r2SCAN+U+rVV10 predicts that NaLi2TiBr6 in P1 has a me* of 8.90 m₀.
r2SCAN+rVV10 predicts that C24H22Cl6N6O4Zn in C2 has a me* of 20.00 m₀.
r2SCAN meta-GGA gives orthorhombic RhSbO4 in No. 30 a me* of 1.30 m₀.
r2SCAN meta-GGA gives NaBaSc(BO3)2 in R-3 a me* of 2.30 m₀.